First-principles data

## ZnIn3AsSe4 [P1, No. 1], P1 order with 39% unlike pairs
PBEsol results
energy measured from that of the P1 ordering with an unlike-pair fraction of 50%: 9.596 meV/atom